Simulation summary

TiVS₄ [C2/m, No. 12] by r²SCAN+rVV10 → V quadrupolar coupling magnitude 4.25 MHz, highest ν_NQR(V) 0.909 MHz
Ti₂RuPdSb₂ [I4̄2d, No. 122] by r²SCAN → Ru quadrupolar coupling magnitude 8.11 MHz, highest ν_NQR(Ru) 2.43 MHz, EFG V_zz (Sb) -5.30 ×10²¹ V/m², asymmetry parameter of the electric field gradient at Sb 0.85, Sb quadrupolar coupling magnitude 69.6 MHz, highest ν_NQR(Sb) 18.9 MHz